aqueous conversion of [Ce(C4H4O4)(H2O)8]⁺ (capped square antiprismatic, doublet, ligand bound by 1 carboxyl O) to [Ce(C4H4O4)(H2O)6]⁺ (dodecahedral, doublet, ligand bound by 2 carboxyl O), balanced by liquid water; ligand, in any protonation state: succinate by r²SCAN-D4/SMD//B3LYP-D4 with no outer waters (remark: not checked against measurements; Ce's f orbital was held fixed, which can move it by several kJ/mol) => ΔG° at 25 °C 5.7 kJ mol⁻¹
indium zinc oxide (amorphous, 2 In per 1 Zn), O atom (bonded to 2 In and 2 Zn at 1.96 to 2.33 Å), defect-free, quenched sample 4 by HSE06 on r²SCAN geometries (remark: such values missed their lab check; a learned potential made the glass; the sign means little, as η is near 1) => C_Q (e²qQ/h) of ¹⁷O 1.67 MHz